First-principles data

HSE06 predicts that the (10-11) surface of Au3In3Sb (R-3) (13.2 Å film) has a work function of 4.2 eV.